Simulation summary

* Hg3AsS4Br [P63mc], Cu substituting for Hg, 1 in 12: DD-RSH-CAM calculated energy separation between the highest filled and lowest empty states 2.639 eV, net magnetic moment of the simulation cell (spin only) 1 μ_B, maximum site-projected spin moment 0.831 μ_B